Computed values

bixbyite In2O3 [Ia-3], Mo on In's site next to interstitial O, charge +1, on the In site with 6 O at 2.13 to 2.23 Å, atom: Mo with 7 O at 1.80 to 2.41 Å, part of the defect
functional: PBEsol ΔSCF on r2SCAN geometries
remark: such values missed their lab check, which had only other elements; less sure, as charge may have moved towards the hole
Mo 3d core-level binding energy shift relative to substitutional Mo on the In site in charge state +3: -0.76 eV